First-principles data

HSE06 on r2SCAN geometries predicts that an In atom (bonded to 6 O; 3.53 Å from the defect) at interstitial H (charge +1; as a hydroxyl; nearest metals Ga at 2.5 Å, Zn at 2.6 Å, Zn at 2.8 Å, In at 2.9 Å and In at 2.9 Å) in amorphous In-Ga-Zn oxide (In:Ga:Zn = 2:3:1) (remark: such values missed their lab check, which had only other elements; a learned potential made the glass) has a quadrupole coupling C_Q of ¹¹⁵In of -289 MHz.

r2SCAN+rVV10 predicts that the reaction O-H* + SnCl2 → O-SnCl* + HCl (first ligand exchange) on hydroxylated rutile SnO2(110) with 4.7 terminal OH and 4.7 bridging OH per nm² (1.29 nm² supercell) (remark: this method missed its lab check on barriers; a lower path may exist; sensitive to the slab's thickness) has a transition-state energy (relative to the separated reactants) of -0.50 eV and a reverse barrier (from the adsorbed products) of 0.13 eV.

PBEsol predicts that Cl_i in monoclinic CuAl (space group C2/m) (with off-site displacement of a single Cu atom, 125° between the a and c axes) (remark: not checked against measurements; a lower pair with a displaced host atom isn't counted) has a formation energy relative to that of Cl's most stable site (extreme Cu-rich limit, where a native defect costs no energy) of 0.44 eV, a formation energy relative to that of Cl's most stable site (extreme Al-rich limit, where a native defect costs no energy) of 0.73 eV and a formation energy relative to that of Cl's most stable site (chemical potentials midway between their two extremes) of 0.50 eV.

RPBE//r2SCAN+rVV10 gives the removal of one surface atom as GaF3(g) on GaAs(110) surface carrying 5.9 adsorbed fluorine atoms per nm², with no adsorbates beforehand (1.35 nm² supercell) (remark: not checked against measurements; a rebuilt layer, which a real surface needn't reach; an upper bound) a removal energy (at the easiest site found, with any ligands taken from the surface) of 3.33 eV.

r2SCAN+rVV10 predicts that a freestanding ZnO thin film with (0001) orientation and 7 cation layers derived from the wurtzite structure (P63mc) (2×2 cell, with 2 × (OH⁻ added on the positive face and H⁺ added on the negative face), doped with 1 Ga for Zn and 1 N for O per 36 Å² cell, dopants in the middle layers) (remark: not checked against measurements) has a mean change on doping in the bond vectors of cation layer 1 (counted from the polarization's positive face) of 0.01 Å, a mean change on doping in the bond vectors of cation layer 2 (counted from the polarization's positive face) of 0.01 Å, a mean change on doping in the bond vectors of cation layer 3 (counted from the polarization's positive face) of 0.04 Å, a mean change on doping in the bond vectors of cation layer 4 (counted from the polarization's positive face) of 0.09 Å, a mean change on doping in the bond vectors of cation layer 5 (counted from the polarization's positive face) of 0.05 Å and a mean change on doping in the bond vectors of cation layer 6 (counted from the polarization's positive face) of 0.01 Å.

PW6B95-D3(BJ)//ωB97X-D3(BJ) predicts that the product complex of the gas-phase ligand exchange Pt(acac)2 + SiCl4 → Pt(acac)Cl + SiCl3OC(CH3)(CHC(CH3)(O)) (singlet; acac: acetylacetonate) (remark: not checked against measurements; a run didn't converge) has an enthalpy at 298 K relative to the separated reactants of -29.9 kJ/mol.

HSE06 on r2SCAN+rVV10 geometries predicts that Ca-substituted wurtzite ZnS (41.7% cation-site substitution) (zero external stress, random alloy modelled by one Zn28Ca20S48 SQS) (remark: this method missed its lab check) has a calculated band gap (counting any defect levels) of 3.34 eV.

RPBE//r2SCAN+rVV10 predicts that the etch step (*N)2(*NH)SiF + HF(g) → (*N)(*NH)SiF2 + *NH (HF breaking the Si-N back bond (to *N)) on amorphous Si3N4 with 4.3 × 10¹⁴ F/cm² and 4.3 × 10¹⁴ NH/cm² (at the Si atom initially bonded to one F (1.59 Å) and three N (1.69, 1.80, 1.84 Å), 1.80 Å bond cleaved, 1.16 nm² surface cell) (remark: r2SCAN+rVV10 missed its lab check on barriers; its edge-sharing tetrahedra may be unusually reactive; one patch of a glass that a learned potential made; one site of one small amorphous model; the surface is metastable, as it has a lower form) has an activation barrier (from the adsorbed state) of 1.36 eV and a transition-state energy (relative to the separated reactants) of 1.11 eV.

rev-vdW-DF2//r2SCAN+rVV10 predicts that the reaction GaCl3(PEt3)2* + 3 H* (on O) → Ga vacancy holding 3 H + GaCl3(PEt3)2(g) at a top Ga atom (originally bonded to 3 O) on bare beta-Ga2O3(010) (1.37 nm² supercell) (remark: not checked against measurements; a state may be metastable; crowded by its periodic images; the surface is metastable, as it has a lower form) has a desorption energy of the etch product of 2.48 eV.

rev-vdW-DF2 gives Cu(P(CH3)3)Cp adsorbed on Al-terminated θ-CuAl2(001) precovered with 3.3 (Cp) per nm² (supercell area of 1.83 nm²) (remark: the search may have missed a lower arrangement of the layer) a net Bader charge on the adsorbate of 0.01 e, a work function change on adsorption of -0.18 eV and a highest harmonic wavenumber of the adsorbate of 3149 cm-1.

r2SCAN+rVV10//rev-vdW-DF2 predicts that Al(CH3)3 adsorbed on Rh(111) with an Al precoverage of 11.9 nm⁻² (supercell area of 1.01 nm²) (remark: the same calculation in rev-vdW-DF2 missed its lab check on clean surfaces; an adsorbed state may be short-lived; the search may have missed a lower arrangement of the layer; the slab's lower magnetic state isn't used) has an adsorption energy (negative if bound) of -0.64 eV.

r2SCAN+rVV10 predicts that the band of the torsion of OH bonded to Zr (one mode per cell) at the reacting site after the step Zr-O-H* + Hf(NMe2)4 → Zr-O-Hf(NMe2)3* + HNMe2 (earlier: ZrCl4 binds at O-H and loses Cl as HCl, then H2O replaces the grafted group's Cl with OH, releasing HCl (three times)) on α-cristobalite SiO2(101) with 4.9 single silanols per nm² (1.6 nm² cell) (remark: not checked against measurements; the product may have lower forms; less sure, as it couples to atoms that were held) has an infrared intensity (per cell, field normal to the surface) of 69 km/mol.